Within SevenNet-l3i5 (machine-learned potential), CuCo3Nb2 in R-3m is found to have a Hill-averaged shear modulus G_H of 59.06 GPa, a modulus of elasticity (Hill average) of 161.2 GPa, an elastic stiffness coefficient c11 of 306.1 GPa, an elastic stiffness coefficient c12 of 155.4 GPa, an elastic stiffness coefficient c13 of 147.7 GPa and an elastic stiffness coefficient c33 of 280.8 GPa. AlTi2W in P4_2/mmc was studied in DFT-r2SCAN, where its volume equals 16 Å3/atom. Within DFT (LDA), RbCs3S2 in P-4m2 is found to have an average electron effective mass of 0.33 mₑ. BiCa2K2As in P4mm was studied in DFT-PBEsol, where its volumetric mass density equals 3.399 g/cm^3, its nearest-neighbor distance averaged over all atoms equals 3.151 Å, its lattice constant a equals 5.193 Å, its unit-cell edge length c equals 8.014 Å and its average Bi-site bond length (4 nearest neighbors) equals 3.162 Å. Zn2CdMg in I-4m2 was studied in PET-OMat-S (machine-learned potential), where its lowest q = 0 optical phonon frequency ν_opt (minus sign if imaginary) equals 72.82 cm-1. AlCuLaSi2 in I4mm (fixed LaPtAlSi2 cell) was studied in DFT-PBEsol, where its DOS within ~0.2 eV of E_F equals 0.257 states/eV per atom, its unscreened plasma energy averaged over polarisation directions equals 4.981 eV, its intraband plasma energy for polarisation parallel to the basal plane equals 5.756 eV, its c-axis Drude plasma frequency equals 2.858 eV, its ⟨ρλ⟩ (orientational average) equals 17.86 10⁻¹⁶ Ω m² and its (ρλ)_ab equals 13.76 10⁻¹⁶ Ω m². MnCr2Ti in F-43m was studied in AM05, where its DOS within ~0.2 eV of E_F equals 0.667 states/eV per atom and its average v_F equals 4.074 10⁵ m/s. InCuPdHf in F-43m (biaxially strained by +4.5% in the (110) plane) was studied in DFT-HSE06, where its volume equals 18 Å3/atom.